Computed values

With r²SCAN+U, we obtain for double perovskite WFeLaNaO$_6$ a quadrupole coupling size (La) of 57.3 MHz, a highest NQR line (La) of 12.2 MHz, a field gradient Vzz (Fe) of 16.1 ×10²¹ V/m², a field gradient's asymmetry (Fe) of 0.06, a field gradient Vzz (W) of 15.3 ×10²¹ V/m² and a field gradient's asymmetry (W) of 0.06.
With r²SCAN+U, we obtain for Ba$_3$CuNb$_2$O$_9$ (barium copper niobate) in C2/m a quadrupole coupling size (Nb) of 7.62 MHz and a highest NQR line (Nb) of 1.19 MHz.
With r2SCAN, we obtain for GaPdNiSr in R3m a quadrupole coupling size (Ni) of 10.6 MHz, a highest NQR line (Ni) of 5.31 MHz, a field gradient Vzz (Pd) of 9.16 ×10²¹ V/m², a field gradient's asymmetry (Pd) of 0.00, a quadrupole coupling size (Pd) of 146 MHz and a highest NQR line (Pd) of 43.9 MHz.
Calculations on ThNbN3 in Cmcm with r2SCAN yield a quadrupole coupling size (Nb) of 102 MHz and a highest NQR line (Nb) of 16.9 MHz.
With r2SCAN, we obtain for Zn$_2$Ca$_2$Ba in Cmmm a quadrupole coupling size (Ca) of 1.44 MHz, a highest NQR line (Ca) of 0.309 MHz, a field gradient Vzz (Zn) of -3.73 ×10²¹ V/m², a field gradient's asymmetry (Zn) of 0.21, a quadrupole coupling size (Zn) of 11.0 MHz and a highest NQR line (Zn) of 3.28 MHz.
Calculations on HfBiSbO$_6$ in P-31c with r2SCAN yield a quadrupole coupling size (Hf) of 1225 MHz, a highest NQR line (Hf) of 262 MHz, a field gradient Vzz (Sb) of 3.31 ×10²¹ V/m², a field gradient's asymmetry (Sb) of 0.00, a quadrupole coupling size (Sb) of 43.5 MHz and a highest NQR line (Sb) of 13.0 MHz.
With r²SCAN+rVV10, we obtain for C16H26NiO2S4 in P-1 a quadrupole coupling size (O) of 8.97 MHz and a highest NQR line (O) of 2.65 MHz.
With r²SCAN+U+rVV10, we obtain for MnMgRbCl$_5$ in C2/c a quadrupole coupling size (Mg) of 6.58 MHz, a highest NQR line (Mg) of 1.85 MHz, a field gradient Vzz (Mn) of 1.79 ×10²¹ V/m², a field gradient's asymmetry (Mn) of 0.82, a quadrupole coupling size (Mn) of 14.2 MHz and a highest NQR line (Mn) of 3.88 MHz.
Calculations on alpha-sodium azanide in Fddd with r2SCAN yield a quadrupole coupling size (N) of 3.66 MHz, a highest NQR line (N) of 3.50 MHz, a field gradient Vzz (H) of 3.81 ×10²¹ V/m², a field gradient's asymmetry (H) of 0.11, a quadrupole coupling size (H) of 0.263 MHz and a highest NQR line (H) of 0.205 MHz.
Calculations on K$_2$TeBr$_2$Cl$_4$ in I4/m with r²SCAN+rVV10 yield a quadrupole coupling size (Cl) of 31.6 MHz and a highest NQR line (Cl) of 15.9 MHz.
With r2SCAN, we obtain for ZrMgSc$_2$N in P4/mmm a quadrupole coupling size (Mg) of 0.727 MHz, a highest NQR line (Mg) of 0.218 MHz, a field gradient Vzz (Zr) of -15.4 ×10²¹ V/m², a field gradient's asymmetry (Zr) of 0.00, a quadrupole coupling size (Zr) of 65.4 MHz and a highest NQR line (Zr) of 19.6 MHz.
Calculations on Al$_4$ThC$_4$ in I4/m with r2SCAN yield a quadrupole coupling size (Al) of 10.9 MHz, a highest NQR line (Al) of 3.14 MHz, a field gradient Vzz (C) of 0.45 ×10²¹ V/m² and a field gradient's asymmetry (C) of 0.14.
With r²SCAN+rVV10, we obtain for C24H28LiN8S4Sm in I-4 a quadrupole coupling size (S) of 31.8 MHz and a highest NQR line (S) of 16.4 MHz.
Calculations on InPt$_6$Mo in P4/mmm with r2SCAN yield a quadrupole coupling size (In) of 35.9 MHz and a highest NQR line (In) of 5.98 MHz.
Calculations on ZrSrK$_2$Se$_4$ in P2/m with r²SCAN+rVV10 yield a quadrupole coupling size (Zr) of 31.7 MHz and a highest NQR line (Zr) of 9.38 MHz.
Calculations on PtNbZr$_2$ in P4/mmm with r2SCAN yield a quadrupole coupling size (Nb) of 65.9 MHz and a highest NQR line (Nb) of 11.0 MHz.
With r2SCAN, we obtain for BiZn$_2$Au$_2$ in I4/mmm a quadrupole coupling size (Bi) of 46.5 MHz and a highest NQR line (Bi) of 7.75 MHz.
Calculations on HfZrAl2 in P4/mmm with r2SCAN yield a quadrupole coupling size (Zr) of 14.8 MHz, a highest NQR line (Zr) of 4.43 MHz, a field gradient Vzz (Al) of -2.68 ×10²¹ V/m², a field gradient's asymmetry (Al) of 0.01, a quadrupole coupling size (Al) of 9.51 MHz and a highest NQR line (Al) of 2.85 MHz.
With r²SCAN+rVV10, we obtain for Mg$_2$NaCsAs$_2$ in P4mm a quadrupole coupling size (Na) of 3.31 MHz, a highest NQR line (Na) of 1.66 MHz, a field gradient Vzz (Mg) of -0.84 ×10²¹ V/m², a field gradient's asymmetry (Mg) of 0.31, a quadrupole coupling size (Mg) of 4.06 MHz and a highest NQR line (Mg) of 1.20 MHz.
Calculations on C$_{10}$H$_6$O$_2$S$_2$ in P2$_1$/c with r²SCAN+rVV10 yield a quadrupole coupling size (S) of 26.5 MHz and a highest NQR line (S) of 13.5 MHz.
With r2SCAN, we obtain for Sr3InRhO6 in R-3c a quadrupole coupling size (O) of 3.91 MHz and a highest NQR line (O) of 1.06 MHz.
With r2SCAN, we obtain for Au$_2$PdBa in R-3m a quadrupole coupling size (Pd) of 124 MHz and a highest NQR line (Pd) of 37.3 MHz.
Calculations on LiMnF$_4$·H$_2$O in Pnma with r²SCAN+U yield a quadrupole coupling size (Mn) of 27.0 MHz, a highest NQR line (Mn) of 8.02 MHz, a field gradient Vzz (O) of -14.3 ×10²¹ V/m², a field gradient's asymmetry (O) of 0.81, a quadrupole coupling size (O) of 8.87 MHz and a highest NQR line (O) of 2.42 MHz.
With r²SCAN+U, we obtain for BaCuO$_2$ (barium cuprate) in P3$_1$21 a quadrupole coupling size (Cu) of 63.5 MHz, a highest NQR line (Cu) of 33.2 MHz, a field gradient Vzz (O) of 7.35 ×10²¹ V/m², a field gradient's asymmetry (O) of 0.63, a quadrupole coupling size (O) of 4.55 MHz and a highest NQR line (O) of 1.28 MHz.
Calculations on V2Ni8Pd in P-1 with r2SCAN yield a quadrupole coupling size (Pd) of 112 MHz and a highest NQR line (Pd) of 32.5 MHz.
With r²SCAN+U, we obtain for RuNi$_2$Sr$_6$O$_{12}$ in C2/m a quadrupole coupling size (Ru) of 53.6 MHz and a highest NQR line (Ru) of 16.1 MHz.
With r²SCAN+rVV10, we obtain for Cu$_2$Bi$_2$CaO$_4$Se$_2$ in I4/mmm a quadrupole coupling size (Bi) of 259 MHz, a highest NQR line (Bi) of 43.2 MHz, a field gradient Vzz (Cu) of 3.17 ×10²¹ V/m², a field gradient's asymmetry (Cu) of 0.00, a quadrupole coupling size (Cu) of 16.9 MHz and a highest NQR line (Cu) of 8.43 MHz.
With r2SCAN, we obtain for AlGa$_3$Sc$_5$ in P6$_3$/mcm a quadrupole coupling size (Al) of 1.92 MHz and a highest NQR line (Al) of 0.576 MHz.
Calculations on NiHgCuF$_6$ in P4$_2$nm with r²SCAN+U yield a quadrupole coupling size (Ni) of 18.3 MHz and a highest NQR line (Ni) of 9.16 MHz.
Calculations on Mg$_2$K$_2$Ge$_2$O$_7$ in P-31m with r2SCAN yield a quadrupole coupling size (Mg) of 0.434 MHz, a highest NQR line (Mg) of 0.130 MHz, a field gradient Vzz (Ge) of 11.5 ×10²¹ V/m², a field gradient's asymmetry (Ge) of 0.00, a quadrupole coupling size (Ge) of 54.7 MHz and a highest NQR line (Ge) of 9.12 MHz.
Calculations on TaGaBi$_2$O$_7$ in Imma with r2SCAN yield a quadrupole coupling size (Ta) of 1764 MHz and a highest NQR line (Ta) of 375 MHz.
Calculations on AuCu$_2$Zr$_2$ in P4/mbm with r2SCAN yield a quadrupole coupling size (Cu) of 12.3 MHz and a highest NQR line (Cu) of 6.48 MHz.